{"compound": "Ba2Lu2O5", "space_group": "Ima2", "system": "ε_biax = -0.75% in the (100) plane", "method": "HSE", "calculated smallest direct gap [eV]": 3.740}
{"compound": "Mn2N (dimanganese nitride)", "space_group": "P-31m", "system": "parallel magnetic moments", "method": "PBEsol+SOC", "calculated band gap [eV]": 0.0}
{"compound": "ZrTiCo2", "space_group": "Fm-3m", "system": "ε_biax = -0.8% in the (111) plane", "method": "WC", "density of states within about 0.2 eV of the Fermi level [states/eV per atom]": 1.105, "mean Fermi velocity [10⁵ m/s]": 2.787, "spin polarisation near the Fermi level [%]": 12.91, "largest spin moment on one atom [μB]": 0.852}
{"compound": "BiNiO3 (bismuth nickelate)", "space_group": "Pm-3m", "method": "GGA-PBEsol", "volume [Å³ per atom]": 11}